formula & space group & case & theory & remark & result \\
\hline
4H-carborundum & - & oxygen–fluorine complex (O_{i}–F_{C}), 4H, C(k) site, q = 0, S = 1/2, approx. Cs symmetry & r²SCAN on HSE06 geometries & probably depends on the cell's size & net unpaired spin on all carbon atoms combined 0.19 electrons; net unpaired spin on all fluorine atoms combined 0.02 electrons; net unpaired spin on all oxygen atoms combined 0.02 electrons; net unpaired spin on all silicon atoms combined 0.77 electrons \\
elemental silicon & - & zinc–carbon complex (Zn_{Si}–C_{Si}), -1 charge state, S = 1/2, symmetry close to Cs & DD-PBE0 on HSE06 geometries & - & net unpaired spin on all carbon atoms combined 0.01 electrons; net unpaired spin on all silicon atoms combined 0.88 electrons; net unpaired spin on all zinc atoms combined 0.11 electrons \\
orthorhombic hafnium dioxide & Pca2_1 & substitutional carbon on the oxygen site, defect charge +3, S = 1/2, O position (4 × Hf, d_avg = 2.18 Å), ~C1 point symmetry & r²SCAN on HSE06 geometries & the electron may be partly the host's own & net unpaired spin on all carbon atoms combined 0.57 electrons; net unpaired spin on all hafnium atoms combined 0.16 electrons; net unpaired spin on all oxygen atoms combined 0.27 electrons \\
beta-trisilicon tetranitride & P6_3/m & carbon–carbon complex (C_{Si}–C_{Si}), +1 charge state, S = 1/2, symmetry close to Cs & r²SCAN on HSE06 geometries & - & net unpaired spin on all carbon atoms combined -0.01 electrons; net unpaired spin on all nitrogen atoms combined 1.01 electrons; net unpaired spin on all silicon atoms combined 0.01 electrons \\
cubic carbon & Fd-3m & chlorine substitutional, spin-3/2 center with charge 0 and roughly C_2v symmetry & HSE06 & the ground state is unsure & net unpaired spin on all carbon atoms combined 2.43 electrons; net unpaired spin on all chlorine atoms combined 0.57 electrons \\
magnesia & - & substitutional carbon on the oxygen site, charge +2, spin 1, about C2v symmetry & PBEsol on HSE06 geometries & this charge is never the stable one & net unpaired spin on all carbon atoms combined 1.24 electrons; net unpaired spin on all magnesium atoms combined 0.24 electrons; net unpaired spin on all oxygen atoms combined 0.51 electrons \\
low quartz (silicon dioxide) & - & magnesium–carbon complex (Mg_{Si}–C_{O}), q = -1, S = 1/2, approximately C1 symmetry & DD-PBE0 on HSE06 geometries & - & net unpaired spin on all carbon atoms combined 0.77 electrons; net unpaired spin on all magnesium atoms combined 0.00 electrons; net unpaired spin on all oxygen atoms combined 0.16 electrons; net unpaired spin on all silicon atoms combined 0.07 electrons \\
zinc(II) oxide & - & substitutional carbon on the oxygen site, charge state 0, total spin 1, approximate point group C1 & PBEsol on HSE06 geometries & - & net unpaired spin on all carbon atoms combined 1.08 electrons; net unpaired spin on all oxygen atoms combined 0.46 electrons; net unpaired spin on all zinc atoms combined 0.46 electrons \\
m-zirconium oxide & - & substitutional carbon on the oxygen site, defect charge -1, S = 1/2, O position (4 × Zr, d_avg = 2.21 Å), ~C1 point symmetry & r²SCAN on HSE06 geometries & this charge is never the stable one & net unpaired spin on all carbon atoms combined 0.68 electrons; net unpaired spin on all oxygen atoms combined 0.19 electrons; net unpaired spin on all zirconium atoms combined 0.12 electrons \\